With hybrid DFT (HSE06), we obtain for Li2HgSiSe2Te2 in Fmm2 (+3.6% shear strain between [010] and [100]) a lowest optical-branch frequency at the BZ center (negative for an imaginary mode) of 25.55 cm^-1. With DFT (PBEsol), we obtain for ordered Cs₀.₅Li₀.₅I in P4/nmm a lowest optical-branch frequency at the BZ center (negative for an imaginary mode) of 20.72 cm^-1, a mean clamped-ion dielectric constant of 3.379, a directionally averaged long-wavelength refractive index of 1.838 and a birefringence (ne − no) of -0.043. Calculations on CRhV₂ in R3̄m with DFT (PBEsol) yield a lowest optical-branch frequency at the BZ center (negative for an imaginary mode) of 111.0 cm^-1, a phonon contribution to the basal-plane electrical resistivity at room temperature of 17.00 μΩ·cm, a phonon-limited resistivity along the c axis at room temperature of 61.79 μΩ·cm, an electron-phonon mass enhancement parameter λ of 0.573 and an electron mean free path λ (300 K) of 3.809 nm. Calculations on NiAg5 in Cmmm (+0.75% biaxial strain in the (001) plane) with DFT (PBEsol) yield a lowest optical-branch frequency at the BZ center (negative for an imaginary mode) of 95.30 cm^-1. Calculations on Co₂FeNPd in P4/mmm (+3.38% [110]/[001] shear strain) with DFT (PBEsol) yield a lowest optical-branch frequency at the BZ center (negative for an imaginary mode) of 112.0 cm^-1. Calculations on Br₂GaI in C2/m with PET-OMAD-S+D3(BJ) (machine-learned potential) yield a lowest optical-branch frequency at the BZ center (negative for an imaginary mode) of 21.64 cm^-1. With PET-OMat-S (machine-learned potential), we obtain for Ca₂CoO₃ in P3̄m1 a lowest optical-branch frequency at the BZ center (negative for an imaginary mode) of 132.2 cm^-1. Calculations on α-cobalt in P6₃/mmc (+1.5% [11̄00]/[0001] shear strain) with hybrid DFT (HSE06) (remark: doubtful: it relaxed to a cell whose proportions differ from the given one's by over 8%) yield a lowest optical-branch frequency at the BZ center (negative for an imaginary mode) of -410.2 cm^-1. Calculations on TaWMo4 in Cmmm (-1% biaxial strain in the (010) plane) with PET-OMat-S (machine-learned potential) yield a lowest optical-branch frequency at the BZ center (negative for an imaginary mode) of 138.4 cm^-1. With DFT (PBEsol), we obtain for MnNi₅ in P6̄m2 a lowest optical-branch frequency at the BZ center (negative for an imaginary mode) of 72.15 cm^-1. With DFT (PBEsol), we obtain for rutile hafnium oxide (+2% (001) biaxial strain) a lowest optical-branch frequency at the BZ center (negative for an imaginary mode) of 97.25 cm^-1, a directionally averaged lattice thermal conductivity κL at room temperature of 21.86 W m-1 K-1, a κL (⊥ c, 300 K) of 17.33 W m-1 K-1, a c-axis κ_lat at room temperature of 30.91 W m-1 K-1 and an isotopically pure lattice thermal conductivity κ_pure at room temperature, averaged over x, y and z of 21.98 W m-1 K-1. Measurements on unstrained HfO2 (monoclinic, P21/c) find a thermal conductivity of 1.14 W/(m K). Measurements on unstrained HfO2 (phase not stated) find a thermal conductivity of 1.7 W/(m K) (typical insulator ceramic). With DFT (PBEsol), we obtain for chalcopyrite copper aluminum diselenide in I4̄2d (+2% (100) biaxial strain) a lowest optical-branch frequency at the BZ center (negative for an imaginary mode) of 63.16 cm^-1. With DFT (r2SCAN), we obtain for AlGa₂InSb₄ in Amm2 ((100) in-plane biaxial strain of -3%, no out-of-plane cell relaxation) a lowest optical-branch frequency at the BZ center (negative for an imaginary mode) of 30.66 cm^-1. With r2SCAN+D3(BJ), we obtain for chromium silicon telluride in R3̄ a lowest optical-branch frequency at the BZ center (negative for an imaginary mode) of 81.17 cm^-1. Calculations on Cu₃GeLa₄ in Pmm2 (+2.4% (001) biaxial strain) with DFT (PBEsol) yield a lowest optical-branch frequency at the BZ center (negative for an imaginary mode) of 28.90 cm^-1. Calculations on Sn3Ge2 in Imm2 (at 2 GPa) with DFT (r2SCAN) yield a lowest optical-branch frequency at the BZ center (negative for an imaginary mode) of 36.29 cm^-1. Calculations on Ce₄Ge₃Mn₄Si in I4mm (P = 5 GPa) with DFT (r2SCAN) yield a lowest optical-branch frequency at the BZ center (negative for an imaginary mode) of 69.67 cm^-1. Calculations on CuNb₆Ni₂Pt₃ in C2/m (P = 10 GPa) with PET-OMAD-S (machine-learned potential) yield a lowest optical-branch frequency at the BZ center (negative for an imaginary mode) of 96.55 cm^-1. With DFT (r2SCAN), we obtain for BaCaPd in P2₁/m (at the lattice parameters of BaCaNi) a lowest optical-branch frequency at the BZ center (negative for an imaginary mode) of 57.45 cm^-1. Calculations on CuAl2-type CuIn₂ (+1.5% [001]/[100] shear strain) with hybrid DFT (HSE06) yield a lowest optical-branch frequency at the BZ center (negative for an imaginary mode) of 68.36 cm^-1. With PBE0-1/3, we obtain for CdCl₆CsY in P312 a lowest optical-branch frequency at the BZ center (negative for an imaginary mode) of 41.58 cm^-1. With DFT (PBEsol), we obtain for VNb5N6 in R32 a lowest optical-branch frequency at the BZ center (negative for an imaginary mode) of 217.9 cm^-1. Calculations on KNa₂OPS₃ in Cm (+3% (001) biaxial strain) with DFT (PBEsol) yield a lowest optical-branch frequency at the BZ center (negative for an imaginary mode) of 57.43 cm^-1, a mean clamped-ion dielectric constant of 3.477 and a directionally averaged long-wavelength refractive index of 1.865. With hybrid DFT (HSE06), we obtain for AgNSr₆ in C2/m a lowest optical-branch frequency at the BZ center (negative for an imaginary mode) of 45.45 cm^-1. With DFT (PBEsol), we obtain for In7P4Sb3 in R3m a lowest optical-branch frequency at the BZ center (negative for an imaginary mode) of 22.11 cm^-1. Calculations on ordered AlP₀.₈As₀.₂ in I4̄ (P = 1 GPa) with DFT (r2SCAN) yield a lowest optical-branch frequency at the BZ center (negative for an imaginary mode) of 148.2 cm^-1, a directionally averaged lattice thermal conductivity κL at room temperature of 50.22 W m-1 K-1, a κL (⊥ c, 300 K) of 50.15 W m-1 K-1, a c-axis κ_lat at room temperature of 50.34 W m-1 K-1 and an isotopically pure lattice thermal conductivity κ_pure at room temperature, averaged over x, y and z of 50.22 W m-1 K-1. Calculations on TiNbAl in Imm2 with DFT (PBEsol) yield a lowest optical-branch frequency at the BZ center (negative for an imaginary mode) of 168.8 cm^-1, an electron-phonon mass enhancement parameter λ of 0.707 and an electron mean free path λ (300 K) of 2.219 nm. Calculations on ordered PtS₀.₂₅Se₁.₇₅ in P3m1 with rVV10 yield a lowest optical-branch frequency at the BZ center (negative for an imaginary mode) of 24.35 cm^-1. With r2SCAN+D3(BJ), we obtain for GeSSe₅Sn₂ in P3m1 a lowest optical-branch frequency at the BZ center (negative for an imaginary mode) of 18.37 cm^-1. With DFT (PBEsol), we obtain for Co₄Ge₄Zr₃ in Immm (-1.6% (001) biaxial strain) a lowest optical-branch frequency at the BZ center (negative for an imaginary mode) of 101.2 cm^-1. With DFT (r2SCAN), we obtain for Al₂Cr in P6/mmm a lowest optical-branch frequency at the BZ center (negative for an imaginary mode) of -134.1 cm^-1. With DFT (PBEsol), we obtain for Cd₃PbSSe₂Te in Cm a lowest optical-branch frequency at the BZ center (negative for an imaginary mode) of 39.23 cm^-1, a mean clamped-ion dielectric constant of 8.636 and a directionally averaged long-wavelength refractive index of 2.939.